Simulation summary

| Formula | Symmetry | Case | Functional | Remark | Electron band mass [m0] |
|---|---|---|---|---|---|
| C2H6Mg | P21/c | - | HSE06+D3(BJ) | - | 0.44 |
| rhombohedral Rb3SbSeTe3 | R3m, No. 160 | - | DFT-HSE06 | - | 0.61 |
| monoclinic ordered In0.2Al0.4Ga0.4Sb | Cm, No. 8 | Cm order | DFT-PBEsol | - | 0.03 |
| tetragonal K2LaNb5O15 | P4/mbm, No. 127 | -3.6% biaxial strain in the (001) plane | DFT-PBEsol | - | 0.69 |
| Ca2Al2Se5 | P-3m1 | - | HLE16 | - | 0.29 |
| orthorhombic InGaS3 | Cmc21, No. 36 | - | rev-vdW-DF2 | - | 0.19 |
| CTe2 | Pbcn | -1.6% biaxial strain in the (001) plane | HSEsol | doubtful | 0.68 |
| ZrTiO4 | P-421m | - | DFT-HSE06 | doubtful | 1.19 |
| rhombohedral HfTeHI | R3m, No. 160 | +2.25% shear strain between [1-100] and [0001] | rVV10 | doubtful | 0.50 |
| orthorhombic C2Cl4N3P | Cmcm, No. 63 | +0.5% biaxial strain in the (001) plane | SCAN+rVV10 | doubtful | 5.09 |
| Ca3Al3Sn2NbO14 | P321 | - | DFT-r2SCAN | - | 0.55 |
| tetragonal Cs2InH4F | P4/mmm, No. 123 | - | r²SCAN+D3(BJ) | - | 0.48 |